Computed values

r2SCAN run on TaPt₆Cu in P4/mmm finished: reflectivity for light of wavelength 450 nm = 67 %, reflectivity for light of wavelength 550 nm = 65 %, reflectivity for light of wavelength 633 nm = 61 %, reflectivity for light of wavelength 650 nm = 60 %
r2SCAN run on ScHf₇ in Immm finished: reflectivity for light of wavelength 450 nm = 54 %, reflectivity for light of wavelength 550 nm = 56 %, reflectivity for light of wavelength 633 nm = 58 %, reflectivity for light of wavelength 650 nm = 58 %
r2SCAN run on Ca2CuAu3Ge4 in P-4m2 finished: reflectivity for light of wavelength 450 nm = 40 %, reflectivity for light of wavelength 550 nm = 43 %, reflectivity for light of wavelength 633 nm = 57 %, reflectivity for light of wavelength 650 nm = 59 %
r2SCAN run on Ti₃Au₄In in P4/mmm finished: reflectivity for light of wavelength 450 nm = 45 %, reflectivity for light of wavelength 550 nm = 51 %, reflectivity for light of wavelength 633 nm = 56 %, reflectivity for light of wavelength 650 nm = 56 %
r2SCAN+rVV10 run on Ba₃AsBr₂ in Immm finished: reflectivity for light of wavelength 450 nm = 18 %, reflectivity for light of wavelength 550 nm = 17 %, reflectivity for light of wavelength 633 nm = 12 %, reflectivity for light of wavelength 650 nm = 11 %
r2SCAN+rVV10 run on Ca2GaBi2 in Cmc21 finished: reflectivity for light of wavelength 450 nm = 50 %, reflectivity for light of wavelength 550 nm = 48 %, reflectivity for light of wavelength 633 nm = 48 %, reflectivity for light of wavelength 650 nm = 48 %
r2SCAN+rVV10 run on Ca2ScZrBi4 in P2/m finished: reflectivity for light of wavelength 450 nm = 35 %, reflectivity for light of wavelength 550 nm = 34 %, reflectivity for light of wavelength 633 nm = 37 %, reflectivity for light of wavelength 650 nm = 39 %
r2SCAN run on TiW₂ in P-3m1 finished: reflectivity for light of wavelength 450 nm = 51 %, reflectivity for light of wavelength 550 nm = 52 %, reflectivity for light of wavelength 633 nm = 55 %, reflectivity for light of wavelength 650 nm = 56 %
r2SCAN run on Y₂ScRu in Pnma finished: reflectivity for light of wavelength 450 nm = 53 %, reflectivity for light of wavelength 550 nm = 51 %, reflectivity for light of wavelength 633 nm = 51 %, reflectivity for light of wavelength 650 nm = 51 %
r2SCAN run on Nb₆CrGa₂ in P-62m finished: reflectivity for light of wavelength 450 nm = 55 %, reflectivity for light of wavelength 550 nm = 55 %, reflectivity for light of wavelength 633 nm = 57 %, reflectivity for light of wavelength 650 nm = 57 %
r2SCAN+rVV10 run on InSb₂Se in Cm finished: reflectivity for light of wavelength 450 nm = 59 %, reflectivity for light of wavelength 550 nm = 55 %, reflectivity for light of wavelength 633 nm = 56 %, reflectivity for light of wavelength 650 nm = 55 %
r2SCAN run on Pt₆CuZn₅ in Immm finished: reflectivity for light of wavelength 450 nm = 53 %, reflectivity for light of wavelength 550 nm = 57 %, reflectivity for light of wavelength 633 nm = 60 %, reflectivity for light of wavelength 650 nm = 60 %
r2SCAN run on Y2PdCu in P21/m finished: reflectivity for light of wavelength 450 nm = 41 %, reflectivity for light of wavelength 550 nm = 53 %, reflectivity for light of wavelength 633 nm = 56 %, reflectivity for light of wavelength 650 nm = 57 %
r2SCAN run on Fe₂ZnAl₃ in P4/mmm finished: reflectivity for light of wavelength 450 nm = 47 %, reflectivity for light of wavelength 550 nm = 52 %, reflectivity for light of wavelength 633 nm = 53 %, reflectivity for light of wavelength 650 nm = 52 %
r2SCAN run on Ir₂AuSn₄ in R-3m finished: reflectivity for light of wavelength 450 nm = 52 %, reflectivity for light of wavelength 550 nm = 52 %, reflectivity for light of wavelength 633 nm = 50 %, reflectivity for light of wavelength 650 nm = 50 %
r2SCAN run on Pd₈Sn₂P in C2/m finished: reflectivity for light of wavelength 450 nm = 51 %, reflectivity for light of wavelength 550 nm = 55 %, reflectivity for light of wavelength 633 nm = 57 %, reflectivity for light of wavelength 650 nm = 58 %